DFT results

diamond cubic Si, Sb–Te complex (Sb_Si–Te_Si), charge 0, spin 1/2, about C3v symmetry, nucleus: Si with 3 Si at 2.33 to 2.34 Å and 1 Te at 2.57 Å, with the most spin, mean of 3 alike by r²SCAN on HSE06 geometries (remark: the cell is far too small for this state; the isotropic part lacks core polarization) → ²⁹Si isotropic hf coupling (A_xx + A_yy + A_zz)/3 -19.0 MHz, anisotropic part b of the silicon-29 hyperfine interaction (where A∥ = a + 2b) -10.4 MHz
4H-SiC, Rh-on-Si substitution, 4H polytype, charge 0, spin 1/2, on the hexagonal site of Si, about Cs symmetry, nucleus: Si with 4 C at 1.87 to 1.89 Å, 3.12 Å from the atom with the most spin, mean of 2 alike by DD-PBE0 on HSE06 geometries (remark: the isotropic part lacks core polarization) → ²⁹Si isotropic hf coupling (A_xx + A_yy + A_zz)/3 -21.0 MHz, anisotropic part b of the silicon-29 hyperfine interaction (where A∥ = a + 2b) -1.45 MHz